Computed values

| crystal | space group | system | theory | result |
|---|---|---|---|---|
| Ga2MgSc2 | P4/mbm | neutral gallium interstitial (Ga_i), 30 atoms per supercell | DFT (PBEsol) | density of states within about 0.4 eV of the Fermi level 0.632 states/eV per atom |
| SnGeTe3Se | - | sheet | r²SCAN+D3(BJ) | density of states within about 0.4 eV of the Fermi level 0.426 states/eV per atom |
| GeNiPtSi | Pmn2_1 | - | SevenNet-0 (machine-learned potential) | shear modulus (Hill average) 26.73 GPa; Young's modulus (Hill average) 75.41 GPa |
| CoFeMn | Fmm2 | - | DFT (PBE) | calculated band gap 0.0 eV |